Calculated properties

Formula & Case & Theory & Remark & Result \\
\hline
amorphous indium gallium oxide with an atomic In:Ga ratio of 1:5 & O atom (neighbours Ga at 1.98 Å (which has 4 O), Ga at 2.09 Å (4 O), In at 2.14 Å (6 O), In at 2.28 Å (5 O); 2.52 Å from the defect) at an O vacancy holding two H (charge 0; as two H on metals; the missing O was bonded to 1 In and 3 Ga; nearest metals Ga at 2.1 Å, Ga at 2.1 Å, In at 2.3 Å, Ga at 2.8 Å and In at 3.5 Å) & r2SCAN ΔSCF & not checked against measurements; a learned potential made the glass & ΔE_B(O 1s) with respect to the pristine-film O average -0.57 eV \\
amorphous In₂O₃ & O atom (neighbours In at 2.04 Å (which has 5 O), In at 2.09 Å (6 O), In at 2.20 Å (6 O); 2.33 Å from the defect) at interstitial H (charge -1; as H on metal; nearest metals In at 1.8 Å, In at 2.3 Å, In at 2.5 Å, In at 2.5 Å and In at 3.2 Å) & HSE06 ΔSCF on r2SCAN geometries & not checked against measurements; a learned potential made the glass; usually not the lowest form at this charge; without the cell's charged background, about 0.2 eV higher per unit of positive charge & ΔE_B(O 1s) with respect to the pristine-film O average -0.58 eV \\
amorphous InGaZnO_x (In/Ga/Zn molar ratio 2/1/1) & O atom (neighbours Ga at 1.84 Å (which has 4 O), Zn at 2.01 Å (4 O), In at 2.10 Å (5 O); 2.46 Å from the defect) at an O vacancy (charge +2; the missing O was bonded to 2 In and 1 Zn; nearest metals In at 2.2 Å, Zn at 2.4 Å, In at 2.4 Å, In at 3.1 Å and Zn at 3.2 Å) & r2SCAN ΔSCF & not checked against measurements; a learned potential made the glass; without the cell's charged background, about 0.2 eV higher per unit of positive charge & ΔE_B(O 1s) with respect to the pristine-film O average 0.22 eV \\
non-crystalline Al₂O₃ on the (2̄01) plane of beta-phase Ga₂O₃ & O atom (bonded to 3 Ga at 1.78 to 1.94 Å; 2.9 Å from the defect's centre; 1.3 Å into the β-Ga2O3 from the interface) at an O vacancy with added F (charge +1; 1.1 Å into the β-Ga2O3 from the interface) in a stack & r2SCAN ΔSCF on HSE06 geometries & atoms' shifts narrowly missed their lab check; one small model of the interface; the glass has partly ordered & O 1s core-level shift relative to the same atom in the defect-free structure 0.57 eV \\
hydroxylated monoclinic HfO2(-111), with 2.3 terminal OH and 2.3 bridging OH per nm² & O atom (in C3H9HfO3; bonded to C and Hf) of the adsorbed product of the step O-H* + Hf(OMe)4 → O-Hf(OMe)3* + MeOH, coverage 0.76 per nm² & PBEsol ΔSCF on r2SCAN+rVV10 geometries & not checked against measurements; the product may have lower forms & change in oxygen 1s binding energy from that of oxygen bonded to carbon and hafnium in hafnium(IV) methoxide vapour -0.10 eV \\
amorphous InGaZnO_x (In/Ga/Zn molar ratio 10/1/1) & O atom (neighbours Ga at 1.88 Å (which has 4 O), In at 2.05 Å (5 O), Zn at 2.18 Å (5 O), In at 2.22 Å (6 O)), defect-free, melt-quenched sample 4 & r2SCAN ΔSCF & not checked against measurements; a learned potential made the glass & ΔE_B(O 1s) with respect to the pristine-film O average 0.16 eV \\
cubic yttrium sesquioxide & O interstitial neighboring a H interstitial, charge -1, atom: O with 4 Y at 2.18 to 2.31 Å and 1 O at 2.65 Å, 2.7 Å from the defect & PBEsol ΔSCF on r2SCAN geometries & such values missed their lab check & ΔBE(O 1s) vs. defect-free bulk -0.43 eV \\
HfO₂ on SiO₂/Si(110) & O atom (bonded to 2 Si at 1.62 to 1.65 Å with an angle of 139°; 3.3 Å from the defect's centre; 0.6 Å into the amorphous SiO2 from the Si/SiO2 interface at the channel's lower face) at a Si dangling bond (backed by three Si, a centre of the Pb family) (charge 0; spin moment 1 μB; 0.9 Å into the Si from the Si/SiO2 interface at the channel's lower face) in a stack & r2SCAN ΔSCF on HSE06 geometries & atoms' shifts narrowly missed their lab check; one small model of the interface; the mean of any spin-split line & O 1s BE shift vs. the mean BE inside defect-free a-SiO₂ on the channel's top surface -0.79 eV \\